First-principles data

formula  case  theory  remark  energy relative to AbA BaB stacking [meV per unit cell]  interlayer distance between facing atomic planes [angstrom]  electrostatic potential offset between vacuum plateaus (top minus bottom) [mV]
bilayer of H-MoSTe (S-Mo-Te from the bottom) in AbA AcA stacking  stacking listed bottom to top, anions in uppercase  r²SCAN+rVV10  not checked against measurements; rough, as the gap is nearly or fully closed  78.87  3.885  2612.7